Computed values

When K2S2O7 (C2/m) is calculated with DFT (r2SCAN), the energy of formation is -1.73 eV/atom. As measured, K2S2O7 (C2/c) has a formation enthalpy of -1986.6 kJ/mol, or -1.8718 eV/atom (298 K).
We ran DFT (r2SCAN) on Zr₂CN (No. 166) and found that its phonon-limited resistivity at 300 K along the best direction in r2SCAN is 12.58 μΩ cm, its ratio of the highest to the lowest resistivity by direction in r2SCAN is 1.04, its phonon-limited resistivity at 77 K by Ziman's formula is 0.80 μΩ cm, its rise of the phonon-limited resistivity with temperature at 300 K in r2SCAN is 0.48 % per K, its Drude lifetime of the electrons at 300 K in r2SCAN is 8.9 fs and its plasma energy in r2SCAN is 6.55 eV.
We ran DD-r²SCANH with spin-orbit coupling on AlSb and found that its theoretical band gap is 1.69 eV. In the lab, it shows a band gap of 1.6 eV (sphalerite, 298 K).
We ran DFT (r2SCAN) on PrAg₂Cd (No. 225) and found that its volume is 22.6 Å³/atom.
When cotunnite-type SrH₂ is calculated with r²SCAN+rVV10, averaged at 300 K, the mean hole mass is 2.59 mₑ.
We ran rev-vdW-DF2 on (NO)(BF₄) (No. 5) and found that its energy of formation is -1.93 eV/atom.
When La₂PtO₂ (No. 164) is calculated with DFT (r2SCAN), the density is 8.31 g/cm³ and the cohesive energy is 6.62 eV/atom.
We ran hybrid DFT (HSE06) on PbF₂ (No. 164) and found that its theoretical least direct gap is 4.27 eV. When PbF2 (CaF2 type, Fm-3m) is measured, the band gap is 5.0 eV (approximate).